Calculated properties

La4Ti3O12 (10-14) on Cu2ZnGeSe4 (001)
functional: r²SCAN+rVV10
ideal work of separation: 0.699 J/m^2
closest atomic contact across the interface: 1.90 Å

bilayer with WSeTe on top of MoSe2
functional: r²SCAN+rVV10 with HSE06 band edges
band offset CBM(WSeTe) − CBM(MoSe2): 0.571 eV

MgTe2 (110)/SrTiO3 (110) interface
functional: r²SCAN+rVV10 with HSE06 band edges
band offset VBM(MgTe2) − VBM(SrTiO3): 2.91 eV
band offset CBM(MgTe2) − CBM(SrTiO3): 1.31 eV

I41/amd ZrSiO4(100) on P3121 Te(10-10)
functional: r²SCAN+rVV10
ideal work of separation: 0.379 J/m^2
closest atomic contact across the interface: 3.08 Å
interface dipole (ID): 0.803 eV

bilayer with MoxW1−xSe2 (x = 0.75) on top of PtSSe
functional: r²SCAN+rVV10 with HSE06 band edges
remark: this method failed a lab check: barrier for holes
band offset VBM(PtSSe) − VBM(Mo0.75W0.25Se2): -0.451 eV

ZrH2 (101) on tetragonal YSi2 (001)
functional: r²SCAN+rVV10
ideal work of separation: 1.99 J/m^2
closest atomic contact across the interface: 2.26 Å
ΔΦ (ZrH2 relative to YSi2): -0.575 eV

cubic SrZrO3 (110) on Li2O (111)
functional: r²SCAN+rVV10
ideal work of separation: 0.845 J/m^2
closest atomic contact across the interface: 1.82 Å
interface dipole (ID): 1.42 eV

Sn (100) on Zr5Te6 (10-11)
functional: r²SCAN+rVV10
ideal work of separation: 0.874 J/m^2
closest atomic contact across the interface: 2.95 Å
ΔΦ (Sn relative to Zr5Te6): -0.0323 eV